Calculated properties

According to RPBE//rev-vdW-DF2, NH3* dissociation to NH2* and H* on the PhEt-covered Mo(321) surface (1.2 PhEt/nm²) (1.67 nm² cell, PhEt: ethylbenzene) (remark: the clean surface's cell may differ in width) has a ΔEa,app (covered − clean), with gas-phase reference states of 0.23 eV.
According to optB88-vdW//rev-vdW-DF2, SiH3Cl* → SiH3* + Cl* over Si-terminated tetragonal WSi2(112) in the presence of 4.8 CH3 per nm² (A = 1.24 nm²) (remark: the same calculation in rev-vdW-DF2 missed its lab check on clean surfaces' barriers; the barrier may be too high, as the path starts above the reactants' lowest state; the surface itself rearranges; the layer rearranges into a higher form than its reference, and a lower one may exist; DFT didn't follow the whole path; it binds differently on the clean surface) has a ΔEa,app (covered − clean), with gas-phase reference states of 1.28 eV.
At the r²SCAN+rVV10//rev-vdW-DF2 level, the reaction HCOOH* → HCO* + OH* on Rh(111) precovered with 2.5 Me-amd per nm² (1.57 nm² cell, Me-amd: N,N'-dimethylacetamidinate) (remark: the same calculation in rev-vdW-DF2 missed its lab check on clean surfaces' barriers; the barrier may be too high, as the path starts above the reactants' lowest state; the slab's lower magnetic state isn't used; the clean surface's value is doubtful; the clean surface's cell may differ in width) shows a ΔEa,app (covered − clean), with gas-phase reference states of -0.15 eV.
At the RPBE//rev-vdW-DF2 level, the SiH2Cl2* → SiH2Cl* + Cl* step on CoSi2(111) with Si termination and 9.0 Cl per nm² preadsorbed (A = 1.12 nm²) (remark: the barrier may be too high, as the path starts above the reactants' lowest state; may include a further rebuilding of the surface; the clean surface was searched harder than the layer; it binds differently on the clean surface) shows a ΔEa,app (covered − clean), with gas-phase reference states of 4.06 eV.
At the RPBE//rev-vdW-DF2 level, the reaction N2O* → NO* + N* on Ru(0001) precovered with 1.3 DMPD per nm² (1.59 nm² cell, dmpd: 2,4-dimethylpentadienyl) (remark: the clean surface's value is doubtful; the clean surface's cell may differ in width) shows a ΔEa,app (covered − clean), with gas-phase reference states of -0.12 eV.
At the RPBE//rev-vdW-DF2 level, the elementary step SiHCl3* → SiCl3* + H* on the Ni/Si-terminated NiSi(111) surface precovered by 0.6 iPr-dad nm⁻² (1.54 nm² cell, iPr-dad: 1,4-diisopropyl-1,4-diazabutadiene) (remark: the clean surface's cell may differ in width) shows a ΔEa,app (covered − clean), with gas-phase reference states of -0.09 eV.
At the rev-vdW-DF2 level, the reaction HCl* → Cl* + H* on Si-terminated Mo3Si(110) precovered with 11.8 O per nm² (A = 1.35 nm²) (remark: this method missed its lab check on clean surfaces' barriers; the layer has a lower arrangement that the search missed; the surface itself rearranges; the clean surface's value is doubtful) shows a ΔEa,app (covered − clean), with gas-phase reference states of 0.61 eV.
According to RPBE//rev-vdW-DF2, the reaction Ni(iPr-amd)2* → Ni(CH3CH(CH2)NC(CH3)NCH(CH3)CH3)(iPr-amd)* + H* on Al/Ni-terminated NiAl(110) precovered with 8.5 H per nm² (1.64 nm² cell, iPr-amd: N,N'-diisopropylacetamidinate) (remark: the barrier may be too low, as DFT didn't follow the whole path; the clean surface was searched harder than the layer) has a ΔEa,app (covered − clean), with gas-phase reference states of 0.84 eV.
According to r²SCAN+rVV10//rev-vdW-DF2, the elementary step Al(CH3)Cl2* → Al(CH3)Cl* + Cl* over Al/Co-terminated CoAl(110) with 13.2 Al adatoms per nm² (A = 0.91 nm²) (remark: the same calculation in rev-vdW-DF2 missed its lab check on clean surfaces' barriers; the saddle has no imaginary mode on a rigid slab; the clean surface was searched harder than the layer; the slab's lower magnetic state isn't used; a reactant or product has no intact minimum; the clean surface's value is doubtful; further bonds break past the saddle) has a ΔEa,app (covered − clean), with gas-phase reference states of -0.03 eV.
At the rev-vdW-DF2 level, the reaction Ir(MeCp)(cod)* → Ir(cyclo[CCH2CH2CHCHCH2CH2CH])(MeCp)* + H* on Ir(211) precovered with 7.7 CO per nm² (1.82 nm² cell, cod: 1,5-cyclooctadiene) (remark: this method missed its lab check on clean surfaces' barriers; it binds differently on the clean surface) shows a ΔEa,app (covered − clean), with gas-phase reference states of 3.76 eV.
According to rev-vdW-DF2, Al(CH3)2Cl* → Al(CH3)Cl* + CH3* on I-precovered, Al-terminated Al3Ta(110) (5.7 I/nm²) (A = 1.4 nm²) (remark: this method missed its lab check on clean surfaces' barriers; the surface itself rearranges; the saddle is mainly another motion than the bond's breaking; the clean surface's value is doubtful; it binds differently on the clean surface) has a ΔEa,app (covered − clean), with gas-phase reference states of 0.43 eV.
At the r²SCAN+rVV10//rev-vdW-DF2 level, the elementary step SiHCl3* → SiHCl2* + Cl* on NiSi2(111) (Si termination) with PF3 pre-adsorbed at 1.7 per nm² (A = 1.15 nm²) (remark: the same calculation in rev-vdW-DF2 missed its lab check on clean surfaces' barriers; DFT didn't follow the whole path; it binds differently on the clean surface) shows a ΔEa,app (covered − clean), with gas-phase reference states of -0.09 eV.